1. CrMnTlO4 in #59: r2SCAN+rVV10 (remark: the magnetic order is undecided) largest atomic moment 2.51 μB, magnetisation 0.00 T, lead of parallel spins over the best other order -15 meV per magnetic atom
2. chromium(IV) fluoride in #44: r2SCAN+U (remark: the magnetic order is undecided) largest atomic moment 1.59 μB, magnetisation 0.00 T, lead of parallel spins over the best other order -4 meV per magnetic atom
3. AlNiS2 in #65: r²SCAN largest atomic moment 0.89 μB, magnetisation 0.00 T, lead of parallel spins over the best other order -11 meV per magnetic atom
4. TcTiPb2O6 in #30: r²SCAN largest atomic moment 1.49 μB, magnetisation 0.00 T, lead of parallel spins over the best other order -299 meV per magnetic atom
5. RbV2OSe2 in P4/mmm: r2SCAN+rVV10 largest atomic moment 1.62 μB, magnetisation 0.00 T, size of the spin polarisation at Fermi level 0.0 %, lead of parallel spins over the best other order -212 meV per magnetic atom
6. BiU3N in #221: r2SCAN+rVV10 largest atomic moment 2.24 μB, magnetisation 1.05 T, size of the spin polarisation at Fermi level 43 %, lead of parallel spins over the best other order 49 meV per magnetic atom
7. Li2Ni3AsO8 in R-3: r2SCAN+U (remark: the magnetic order is undecided) largest atomic moment 0.96 μB, magnetisation 0.26 T, lead of parallel spins over the best other order 0.0 meV per magnetic atom
8. MnNi4O5 in #194: r2SCAN+U largest atomic moment 4.20 μB, magnetisation 0.00 T, lead of parallel spins over the best other order -91 meV per magnetic atom
9. Pt3Ni in #139: GGA-PBEsol largest atomic moment 0.55 μB, magnetisation 0.22 T, size of the spin polarisation at Fermi level 29 %, lead of parallel spins over the best other order 10 meV per magnetic atom
10. VCoO3 in #9: r2SCAN+U largest atomic moment 2.55 μB, magnetisation 0.47 T, lead of parallel spins over the best other order -22 meV per magnetic atom
11. Fe2CoS6 in #4: r2SCAN+rVV10 largest atomic moment 0.97 μB, lead of parallel spins over the best other order 8.3 meV per magnetic atom
12. orthorhombic ytterbium(III) fluoride: r²SCAN (remark: the magnetic order is undecided) largest atomic moment 0.98 μB, magnetisation 0.25 T, lead of parallel spins over the best other order 0.0 meV per magnetic atom